Simulation summary

When ZnMgSb2O7 in #5 is calculated with r²SCAN-L, the Mg2Sb2O7–Zn2Sb2O7 mixing energy (C2/m endmembers as reference) is 2.975 meV atom⁻¹.